Computed values

| Formula | Theory | Remark | Formation energy [eV/atom] |
|---|---|---|---|
| amorphous Ge17S43.2Se39.8 | r2SCAN+D3 | a learned potential made the glass | -0.082 |
| amorphous Si0.57Sc0.29Y0.14O1.785 | r2SCAN | a learned potential made the glass | -3.236 |
| amorphous Si0.48La0.27Ta0.2Al0.05O1.94 | r2SCAN | a learned potential made the glass | -3.170 |
| amorphous SiAlOxNy (Si:Al = 63:37, O:N = 73:27) | r2SCAN | a learned potential made the glass | -2.404 |
| amorphous Si0.85Al0.15O1.925 | r2SCAN | a learned potential made the glass | -2.918 |
| amorphous As7Ge21Te72 | r2SCAN+D3 | a learned potential made the glass | 0.067 |
| amorphous As18Ge26S46Si10 | r2SCAN+D3 | a learned potential made the glass | -0.253 |
| amorphous Al54Sc23Si23 oxide | r2SCAN | a learned potential made the glass | -3.193 |
| amorphous SiScOxNy (Si:Sc = 89:11, O:N = 78:22) | r2SCAN | a learned potential made the glass | -2.488 |
| amorphous Si0.95Sr0.05O1.95 | r2SCAN | a learned potential made the glass | -2.928 |
| amorphous Al0.71Si0.24Y0.05O1.62 | r2SCAN | a learned potential made the glass | -3.093 |
| amorphous As9S76Sb10Si5 | r2SCAN+D3 | a learned potential made the glass | -0.119 |
| amorphous Ge25Se26.1Si8Te40.9 | r2SCAN+D3 | a learned potential made the glass | -0.069 |
| amorphous Si0.57Y0.33Ta0.1O1.885 | r2SCAN | a learned potential made the glass | -3.207 |
| amorphous Al57Si25Y18 oxide | r2SCAN | a learned potential made the glass | -3.192 |
| amorphous Si74Ta26 oxide | r2SCAN | a learned potential made the glass | -2.917 |
| amorphous Si-Al-Y-O (cation ratio Si:Al:Y = 72:17:11) | r2SCAN | a learned potential made the glass | -3.028 |
| amorphous As31Sb14Te55 | r2SCAN+D3 | a learned potential made the glass | 0.075 |
| amorphous Ga10Si10S48.8Se31.2 | r2SCAN+D3 | a learned potential made the glass | -0.262 |
| amorphous SiLaAlOxNy (Si:La:Al = 82:13:5, O:N = 81:19) | r2SCAN | a learned potential made the glass | -2.615 |
| amorphous Sb15Ge9Se76 | r2SCAN+D3 | a learned potential made the glass | -0.085 |
| amorphous Si85Mg15 oxynitride with 33% N | r2SCAN | a learned potential made the glass | -2.215 |
| amorphous As27Ga10Ge6S32.5Se24.5 | r2SCAN+D3 | a learned potential made the glass | -0.224 |
| amorphous Si0.78Al0.08La0.08Ti0.06O1.92 | r2SCAN | a learned potential made the glass | -3.011 |
| amorphous SiScOxNy (Si:Sc = 75:25, O:N = 60:40) | r2SCAN | a learned potential made the glass | -2.277 |
| amorphous Si18Ge9S73 | r2SCAN+D3 | a learned potential made the glass | -0.421 |
| amorphous SiMgOxNy (Si:Mg = 80:20, O:N = 61:39) | r2SCAN | a learned potential made the glass | -2.104 |
| amorphous AlSiOxNy (Al:Si = 63:37, O:N = 79:21) | r2SCAN | a learned potential made the glass | -2.595 |
| amorphous As16Se45Si9Te30 | r2SCAN+D3 | a learned potential made the glass | -0.077 |
| amorphous SiScOxNy (Si:Sc = 70:30, O:N = 94:6) | r2SCAN | a learned potential made the glass | -2.994 |
| amorphous Si53Y37Sc10 oxynitride with 15% N | r2SCAN | a learned potential made the glass | -3.026 |
| amorphous La0.51Si0.34Al0.09Sc0.06O1.67 | r2SCAN | a learned potential made the glass | -3.425 |